| crystal | space group | method | E$_{f}$ [eV per atom] |
|---|---|---|---|
| Sc$_{2}$H | P3m1 | PBE | -0.32 |